{"formula": "*HCOOH + *I → *HCOO + *HI on Mo(110)", "xc": "RPBE//rev-vdW-DF2", "activation barrier with respect to the separately adsorbed reactants [eV]": 1.39}
{"formula": "CuCl* + B* -> Cu* + BCl* on copper(111)", "xc": "r²SCAN+rVV10//rev-vdW-DF2", "remark": "the same calculation in rev-vdW-DF2 missed its lab check; the saddle is only one stage's, and another may be higher; a lower minimum lies just before the saddle; DFT didn't follow the whole path; the top lies below the separated reactants or products", "activation barrier with respect to the separately adsorbed reactants [eV]": -0.11}
{"formula": "H2O* + O* → 2 OH* on the Al-terminated Al3Ta(110) surface", "xc": "r²SCAN+rVV10//rev-vdW-DF2", "remark": "the same calculation in rev-vdW-DF2 missed its lab check", "activation barrier with respect to the separately adsorbed reactants [eV]": 0.28}
{"formula": "reaction Rh(acac)(CO)2* + O* → Rh(CH3C(O)CHC(CH2)O)(CO)2* + OH* on Rh(111) precovered with 7.6 O per nm²", "case": "1.57 nm² cell, acac: acetylacetonate", "xc": "rev-vdW-DF2", "remark": "this method missed its lab check on clean surfaces' barriers; the layer rearranges into a higher form than its reference, and a lower one may exist; the search may have missed a lower arrangement of the layer", "activation barrier with respect to the separately adsorbed reactants [eV]": 0.93}
{"formula": "*CH2NC(CH3)NC + *O → *CHNC(CH3)NC + *OH on Ru(10-15)", "xc": "rev-vdW-DF2", "remark": "this method missed its lab check", "activation barrier with respect to the separately adsorbed reactants [eV]": 1.69}
{"formula": "reaction Ti(N(CH3)2)2Cl2* + H* → Ti(N(CH3)2)2Cl* + HCl* on Al-terminated Al3Ti(110)", "xc": "RPBE//rev-vdW-DF2", "activation barrier with respect to the separately adsorbed reactants [eV]": 1.59}
{"formula": "the reaction TiCl4* + H* → TiCl3* + HCl* on Al-terminated γ-TiAl(110)", "xc": "RPBE//rev-vdW-DF2", "remark": "may include the slab's own magnetism", "activation barrier with respect to the separately adsorbed reactants [eV]": 2.06}
{"formula": "step in which adsorbed AlH(CH3)2I and adsorbed ScI2 react to give adsorbed Al(CH3)2I and adsorbed ScHI2 on Al/Sc-terminated Al3Sc(111)", "xc": "optB88-vdW//rev-vdW-DF2", "remark": "the same calculation in rev-vdW-DF2 missed its lab check; the barrier may be too low, as DFT didn't follow the whole path; a lower minimum lies just before the saddle; the top lies below the separated reactants or products", "activation barrier with respect to the separately adsorbed reactants [eV]": -0.10}